Formula, Functional, Result
"Ni3Pd/Ni(111) at +2% strain, 220 °C", VASP (RPBE), minimum site-exchange energy with the second layer 0.56 eV; E_ads(CO) -1.38 eV; stretching frequency ν(C–O) for top-site CO 2037 1/cm; fractional coverage of CO 0.40 ML
−1% strained Cu(111) at 10000 Pa and 150 °C, our DFT code (PBE), minimum site-exchange energy with the second layer 0.00 eV; activation barrier for the O + H reaction 1.10 eV; base-10 logarithm of the cleaning time in seconds -0.14